First-principles data

* amorphous InGaZnO4 of low density (5.24 g/cm³), O atom (bonded to 1 Ga and 2 Zn; 2.95 Å from the defect) at an O vacancy (charge +2; the missing O was bonded to 1 In, 1 Ga and 1 Zn; nearest metals Zn at 2.2 Å, Ga at 3.0 Å, Zn at 3.4 Å, In at 3.4 Å and Zn at 3.4 Å): HSE06 on r2SCAN geometries (remark: such values missed their lab check; a learned potential made the glass; the structure isn't a minimum in HSE06; includes a lasting rearrangement of the glass) ¹⁷O NMR quadrupolar coupling parameter C_Q 5.50 MHz